[r²SCAN] Fe2Al3 (space group I4/mmm, tetragonal): formation energy per atom = -0.20 eV/atom
[r²SCAN+rVV10] K3Ag3Bi2 (space group R-3m, rhombohedral): formation energy per atom = -0.31 eV/atom
[HSE06] AgBC4N4 (space group P-43m): formation energy per atom = 0.31 eV/atom
[r²SCAN] Ta3WMo (space group C2/m, monoclinic): formation energy per atom = -0.14 eV/atom
[r²SCAN] Ba3Y2O6 (space group I4/mmm, tetragonal): formation energy per atom = -3.24 eV/atom
[r²SCAN+U] Zn2Fe3CrO8 (space group R-3m, rhombohedral): formation energy per atom = -1.84 eV/atom
[r²SCAN] CoZn3 (space group P63/mmc, hexagonal): formation energy per atom = -0.01 eV/atom
[r²SCAN] AgAlSnTe4 (space group I-4): formation energy per atom = -0.33 eV/atom
[r²SCAN+rVV10] TlYSe2 (space group R-3m, rhombohedral): formation energy per atom = -1.61 eV/atom
[r²SCAN+U] bradleyite (Na3Mg(CO3)(PO4)): formation energy per atom = -2.43 eV/atom
[r²SCAN+rVV10] SrAuP (space group P63/mmc): formation energy per atom = -1.04 eV/atom
[r²SCAN] MnFeIn2 (space group P4/mmm, tetragonal): formation energy per atom = 0.09 eV/atom
[r²SCAN+rVV10] AgSbTe (space group C2/m, monoclinic): formation energy per atom = -0.03 eV/atom
[r²SCAN+rVV10] C4H12NBr (space group P4/nmm, tetragonal): formation energy per atom = -0.24 eV/atom
[r²SCAN+U] Co3(C2O4)(SeO3)2 (space group C2/m, monoclinic): formation energy per atom = -1.20 eV/atom
[r²SCAN] Sc3Ni6Ge2 (space group Im-3m): formation energy per atom = -0.60 eV/atom
[r²SCAN] LaNi4Si (space group Cmmm): formation energy per atom = -0.50 eV/atom
[r²SCAN] TiNbIr2 (space group P4/mmm, tetragonal): formation energy per atom = -0.80 eV/atom
[r²SCAN+rVV10] Bi2O2S (space group I4/mmm, tetragonal): formation energy per atom = -1.11 eV/atom
[r²SCAN] La12Ni5Bi (space group Immm, orthorhombic): formation energy per atom = -0.32 eV/atom
[r²SCAN] Ba5OS4 (space group I4, tetragonal): formation energy per atom = -2.43 eV/atom
[r²SCAN+rVV10] NH4AlF4 (space group P42/mbc, tetragonal): formation energy per atom = -2.18 eV/atom
[r²SCAN] orthorhombic MgB12C2: formation energy per atom = -0.19 eV/atom
[HSE06] Ga4TiO8 (space group C2/m, monoclinic): formation energy per atom = -2.25 eV/atom